Simulation summary

At the r²SCAN on HSE06 geometries level, a defect pair of carbon substituting for nitrogen and carbon substituting for nitrogen in AlN (aluminium nitride) (Q = +3, S = 1/2, point group ~Cs) shows a net spin on all the Al atoms of 0.25 electrons, a net spin on all the C atoms of 0.62 electrons and a net spin on all the N atoms of 0.14 electrons.

At the PBE0-D3(BJ)//ωB97X-D3(BJ) level, the gas-phase dissociation AsMe2(SiMe3) → AsMe(SiMe3) + CH3 (remark: not checked against measurements) shows a bond dissociation energy at 0 K of 2.63 eV.

At the r²SCAN with HSE06 band edges + a polaron self-interaction correction level, strontium substituting for boron in c-boron nitride (dopant-favourable growth limit, (Δμ_Sr, Δμ_B) = (-1.38, -1.6) eV with respect to the elements) (remark: not converged with the cell's size; not checked against measurements) shows a formation energy with Fermi level at valence band top (charge 0) of 14.93 eV.

At the ωB97M-V/SMD//B3LYP-D4 level, acid hydrolysis of the In–As bond in the InAs cluster model In(OH)2(H2O)-AsH2 by aqueous H3O⁺ (no extra explicit waters, [etchant] = 1 mol/L, by hydrolysis) (remark: this method missed its lab check; the metal has fewer neighbors than in many solids, so may react far more easily than its film; the metal may hold too few waters; with so few waters the barrier may be far off; ωB97M-V's barriers on metals are below measured ones) shows a Gibbs energy barrier at 25 °C (largest rise from the reactants or any minimum reached first) of 124.6 kJ/mol and a log10 of the Eyring rate per bond in s⁻¹ (25 °C, 1 mol/L of etchant) of -9.0.

According to DD-r²SCAN, a defect pair of hafnium substituting for gallium and a vacancy on the gallium sublattice in monoclinic gallium sesquioxide (at Ga sites with 4 O neighbors (average 1.84 Å) and 4 O neighbors (average 1.84 Å), spin moment 1 μB in the -1 charge state and 0 μB in the -2 charge state, with the -2 charge state in a metastable structure) (remark: it has rearranged away from the named sites; one charge is never the lowest (negative U); such values missed their lab check) has a relaxation energy (charge -1, from the geometry of charge -2) of 1.35 eV, a Huang Rhys factor (charge -1, from the geometry of charge -2) of 35, an effective phonon energy (charge -1, along the -1/-2 configuration coordinate) of 34 meV, a relaxation energy (charge -2, from the geometry of charge -1) of 1.41 eV, a Huang Rhys factor (charge -2, from the geometry of charge -1) of 33 and an effective phonon energy (charge -2, along the -1/-2 configuration coordinate) of 38 meV.

At the harmonic transition-state theory on r²SCAN+rVV10//rev-vdW-DF2 level, the reaction Ir(MeCp)(chd)* → Ir(chd)* + (MeCp)* on Ir(111) precovered with 5.6 CO per nm² (1.61 nm² cell, chd: 1,3-cyclohexadiene) (remark: the same calculation in rev-vdW-DF2 missed its lab check on clean surfaces' barriers; includes a transfer of charge that depends on the cell, and is probably overstated; DFT didn't follow the whole path) shows a log10 of the forward rate constant in s⁻¹ (200 °C) of 4.5, a log10 of the forward rate constant in s⁻¹ (300 °C) of 5.8 and a log10 of the forward rate constant in s⁻¹ (400 °C) of 6.8.

At the DFT-HSE06 level, hydrogen at an interstitial site in ZnSe (zinc monoselenide) (spin magnetic moments of 1 and 0 μB in charge states 0 and -1, respectively) (remark: one charge is never the lowest (negative U); such barriers missed their lab check, and real ones can be far lower) shows a classical capture barrier from the configuration-coordinate curves (electron capture at charge 0) of 0.04 eV, a Marcus capture barrier (electron capture at charge 0) of 0.03 eV and a Marcus capture barrier (hole capture at charge -1) of 0.02 eV.

At the r²SCAN on r²SCAN+rVV10 geometries level, a C atom (bonded to 3 H and B; C-B 1.62 Å) of intact adsorbed BMe3 on bare α-Al2O3(0001) (coverage 0.73 per nm²) shows a Bader charge of C (ground state) of -0.57 e, a Bader charge of C (with the core hole, counting its charge) of -1.35 e and an adsorbate's gain of Bader electrons with the core hole (which overstates the charge transfer) of 0.11.

At the rev-vdW-DF2 level, the reaction Rh(CH2CHCHCH2)(Cp)* + H* → Rh(CH2CHCHCH2)* + CpH* on Rh(211) precovered with 11.2 H per nm² (slab area 1.78 × 10⁻¹⁴ cm² per cell) (remark: this method missed its lab check on clean surfaces' barriers; the barrier may be too low, as DFT didn't follow the whole path; DFT didn't follow the whole path) shows an activation barrier from the separately adsorbed reactants of 0.73 eV.

At the DFT-r2SCAN level, a defect pair of boron substituting for silicon and phosphorus substituting for silicon in sinoite (disilicon dinitride oxide) (charge-state-specific ground-state geometry) (remark: the pair may not be bound; not checked against measurements) shows a lowest principal value of the elastic dipole (positive if it expands the crystal) (charge -2, Fermi level at the valence band top) of -7.0 eV, a middle principal value of the elastic dipole (positive if it expands the crystal) (charge -2, Fermi level at the valence band top) of 2.3 eV and a highest principal value of the elastic dipole (positive if it expands the crystal) (charge -2, Fermi level at the valence band top) of 9.4 eV.

According to finite-field PBEsol, those unreacted N-H bonds that were held in place (15 per cell) around the step Mo(CO)6 → Mo(CO)5* + CO on β-Si3N4(0001) with NH2 and NH coverages of 6.0 and 6.0 nm⁻² (computational cell 1.5 nm² in area) (remark: not checked against measurements; the product may have lower forms; each bond is taken as a local mode) has a summed infrared intensity of their stretches (after the step, field normal to the surface) of 148 km/mol.

According to rev-vdW-DF2//r²SCAN+rVV10, EtOH adsorbed on Si(111), with one F on each top Si atom (adsorbed as the whole molecule, 0.87 per square nanometre) (remark: not checked against measurements; an idealized termination) has an adsorption energy (negative if bound) of -0.33 eV.

According to DFT-r2SCAN, polar orthorhombic (Pca21) ZrO2 with Eu on 6.25% of the cation sites and compensating vacancies on 1.56% of the O sites (stress-free, one quasi-random Zr30Eu2O63 cell) (remark: not checked against measurements) has a Hill bulk modulus of 205 GPa and a Hill shear modulus of 95 GPa.

According to r²SCAN+rVV10 on rescaled PBEsol geometries, the A step (close-packed, with a square microfacet) on the Ti-ended (111) surface of TiN (space group Fm-3m) (unreconstructed, one layer high) (remark: not checked against measurements; a single point with large forces left, so relaxing it would change the energy; run without spin, though a magnetic state lies lower; the unreconstructed terrace may be unstable against steps; not resolved from the numerical error) has a step-step repulsion coefficient A (in an energy per length of A/w² for terraces of width w) of -250 meV Å.

According to r²SCAN-D4//ωB97X-D3(BJ), a ligand-transfer intermediate in the gas-phase reaction WOF4 + BCl3 → WOClF3 + BCl2F (singlet state, old and new bonds both present) (remark: not checked against measurements) has an enthalpy at 298 K relative to the separated reactants of 4.6 kJ/mol.

According to r²SCAN+rVV10//rev-vdW-DF2, bond scission in Ta(NH)Cl4* to give TaCl4* and NH* on the N-terminated ε-TaN(10-11) slab (remark: the same calculation in rev-vdW-DF2 missed its lab check; a bond is so stretched that an adsorbate may be little more than its pieces; the saddle has no imaginary mode on a rigid slab; the barrier may be too low, as DFT didn't follow the whole path) has an activation barrier from the adsorbed reactant of 0.94 eV.

According to RPBE//r²SCAN+rVV10, the reaction O-ZnEt* + H2O2 → O-Zn(OEt)* + H2O (oxidant's insertion; following O-H* + ZnEt2 → O-ZnEt* + C2H6; the grafted Zn is bonded to one O and one OH of the surface) on hydroxylated ZnO (wurtzite) (0001), 5.6 bridging OH/nm^2 (slab model with a 1.08 nm² lateral cell) (remark: not checked against measurements; the polar slab has an unscreened field) has an adsorption energy before reaction (negative if bound) of -0.64 eV.

At the RPBE//r²SCAN+rVV10 level, the etch step (*O)3Si(OH) + HF(g) + NH3(g) → (*O)3SiF + H2O(g) + NH3(g) (HF replacing OH, with NH3 as the proton's relay) on α-cristobalite SiO2(101) with 4.9 single Si-OH groups per nm² (periodic surface cell, 1.63 nm² in area) (remark: r2SCAN+rVV10 missed its lab check on barriers; a higher saddle may lie on the way; the saddle covers only a later part of the step; the saddle covers only part of the step) shows a reverse barrier (from the adsorbed products) of 1.13 eV.

At the RPBE level, an isolated Rh adatom at a close-packed step edge of Pt(100) (remark: the same calculation in r2SCAN+rVV10 missed its lab check on metal adatoms; functionals disagree on its spin) shows an adsorption energy at the step's foot, from the free atom (negative if bound) of -4.398 eV.

According to DFT-r2SCAN, a Zn atom (bonded to 4 O; to 5 O without the defect; 2.83 Å from the defect) at interstitial H (charge +1; as a hydroxyl; nearest metals Ga at 2.4 Å, Zn at 2.4 Å, Zn at 2.6 Å, In at 2.6 Å and In at 2.7 Å) in a-InGaZnO (In:Ga:Zn = 3:2:1) (remark: such values missed their lab check; a learned potential made the glass) has a quadrupole coupling C_Q of ⁶⁷Zn of 20.9 MHz and a field-gradient asymmetry η of 0.38.

According to DFT-PBEsol, polar orthorhombic (Pca21) ZrO2 with Sn on 6.25% of the cation sites ((001) film at +2% biaxial strain, one quasi-random Zr30Sn2O64 cell, single domain, axis 1 the long one and 3 along the polarization as counted from fluorite) (remark: not checked against measurements) has a piezoelectric constant d33,f of a clamped film (along its normal) of -7.21 pm/V.

According to DD-r²SCAN, rhodium substituting for indium in InP (indium monophosphide) (spin magnetic moments of 0 and 1 μB in charge states +2 and +1, respectively) (remark: such values missed their lab check) has a vertical emission energy if radiative (electron capture at charge +2) of 1.10 eV, a vertical photoionization energy (electron release from charge +1) of 1.45 eV and a vertical photoionization energy (hole release from charge +2) of 0.38 eV.

At the r²SCAN on HSE06 geometries level, a defect pair of vanadium substituting for silicon and a vacancy on the silicon sublattice in 4H-carborundum (space group P63mc) (4H polytype, charge -2, spin 1/2, on the hexagonal site of Si and the quasi-cubic site of Si, about C1 symmetry, nucleus: C with 3 Si at 1.79 to 1.81 Å, 3.31 Å from the atom with the most spin) (remark: the ground state is unsure; in a test radical the isotropic part was over 25% off the all-electron value) shows an isotropic ¹³C hyperfine coupling a of 66.7 MHz and an axial ¹³C hyperfine coupling b (A∥ = a + 2b) of 18.4 MHz.

At the LC-ωPBE-D3(BJ)/SMD//B3LYP-D4 level, the reaction GeH2(GeH3)-GeH3 + OH⁻ (Ge-Ge cleavage, aqueous, Ge cluster model) (etchant at 1 mol/L, no additional explicit waters, associative path) (remark: this method missed its lab check; with so few waters the separated reactants lie too high, so the etchant seems too reactive) shows a Gibbs energy of the product complex relative to the separated reactants (25 °C) of 34.3 kJ/mol.